When the reaction Si-CH3 + HBr → Si-Br + CH4 of one molecule with one Si-CH3 bond in amorphous organosilicate dielectric (SiCOH) containing one -CH3 group per silicon atom (simulated as Si22C22O33H66) (single site chosen for a low-energy transition state: bond length 1.84 Å, Si under attack with 3 O and 1 C neighbors, departing C with 3 H and 1 Si neighbors and angles to the bond of 111°, 111° and 112°) is calculated with r2SCAN+rVV10 (remark: the glass is a bond-switching model), the ZPE correction to the energy of the unreacted molecule next to the bond (relative to the free gas and bare glass) is 0.05 eV, the ΔE_ZPE at the TS (vs. free gas + empty glass) is 0.09 eV and the change in zero-point energy on reaction, from the free gas and the empty glass to the reacted glass and the free by-product is 0.08 eV. We ran r2SCAN+rVV10 on the reaction Nb-O + HF → Nb-F + H-O of one molecule with one Nb-O bond in amorphous phase of Nb2O5 (for one representative 2 Å Nb–O bond, attacked Nb coordinated by 6 O, leaving O by 2 Nb, Nb–O–Nb angle 163°) (remark: a learned potential made the glass; other bonds change too) and found that its ZPE correction to the energy of the unreacted molecule next to the bond (relative to the free gas and bare glass) is 0.03 eV. When the reaction S-S + NH3 → S-NH2 + H-S of one molecule with one S-S bond in amorphous GeS2 (at one 2.05 Å bond picked for a low transition state and for a low product, with the attacked S bonded to 1 S and 1 Ge, and the leaving S to 1 S and 1 Ge at an angle of 104° to the bond) is calculated with r2SCAN+rVV10 (remark: a learned potential made the glass; other bonds change too), the ZPE correction to the energy of the unreacted molecule next to the bond (relative to the free gas and bare glass) is 0.13 eV, the ΔE_ZPE at the TS (vs. free gas + empty glass) is 0.02 eV and the ZPVE contribution to the reaction energy ΔEr (w.r.t. the gas-phase reactant and guest-free glass) is 0.03 eV. When the reaction Sn-O + H2O → Sn-OH + H-O of one molecule with one Sn-O bond in amorphous SnO2 (at one 2.05 Å bond picked for a low transition state, with the attacked Sn bonded to 5 O, and the leaving O to 3 Sn at angles of 106° and 126° to the bond) is calculated with r2SCAN+rVV10 (remark: a learned potential made the glass; other bonds change too), the ZPE correction to the energy of the unreacted molecule next to the bond (relative to the free gas and bare glass) is 0.11 eV. When the reaction Ge-O + NH3 → Ge-NH2 + H-O of one molecule with one Ge-O bond in amorphous phase of GeO2 (at a representative 1.76 Å bond whose attacked Ge binds O at 1.74, 1.75, 1.76 and 1.77 Å and whose leaving O binds 2 Ge at 126° to the bond) is calculated with r2SCAN+rVV10 (remark: a learned potential made the glass; other bonds change too), the ZPE correction to the energy of the unreacted molecule next to the bond (relative to the free gas and bare glass) is 0.13 eV. We ran r2SCAN+rVV10 on the reaction C=C + HBr → C(Br)-CH of one molecule with one C=C bond in hydrogenated a-C containing 36 atom % H (C96H54 supercell) (at one 1.34 Å bond picked as typical, with the attacked C bonded to 1 H and 2 C, and the double bond's other C to 3 C at angles of 114° and 123° to the bond) (remark: the glass is a bond-switching model; other bonds change too; the molecule is no longer intact at the start) and found that its ZPE correction to the energy of the unreacted molecule next to the bond (relative to the free gas and bare glass) is 0.17 eV. We ran r2SCAN+rVV10 on the reaction Si-O + CH3OH → Si-OCH3 + H-O of one molecule with one Si-O bond in amorphous SiO2 with one OH group to six Si (modelled as Si36O75H6) (at one 1.62 Å bond picked as typical, with the attacked Si bonded to 4 O, and the leaving O to 2 Si at an angle of 128° to the bond) (remark: the glass is a bond-switching model) and found that its ZPE correction to the energy of the unreacted molecule next to the bond (relative to the free gas and bare glass) is 0.13 eV and its ZPVE contribution to the reaction energy ΔEr (w.r.t. the gas-phase reactant and guest-free glass) is 0.10 eV. We ran r2SCAN+rVV10 on the reaction Si-O + H2 → Si-H + H-O of one molecule with one Si-O bond in normal-density SiO2 continuous random network generated by bond switching (for one representative 1.6 Å Si–O bond, attacked Si coordinated by 4 O, leaving O by 2 Si, Si–O–Si angle 147°) (remark: the glass is a bond-switching model) and found that its ZPE correction to the energy of the unreacted molecule next to the bond (relative to the free gas and bare glass) is 0.02 eV, its ΔE_ZPE at the TS (vs. free gas + empty glass) is 0.16 eV and its ZPVE contribution to the reaction energy ΔEr (w.r.t. the gas-phase reactant and guest-free glass) is 0.25 eV.